formula, system, theory, E_vac − E_CBM [eV]
MoO₂, "two-dimensional crystal, in-plane εxx = εyy = +4%", PBEsol, 6.15
MgH₂O₂, two-dimensional crystal, PBEsol+D3(BJ), 0.61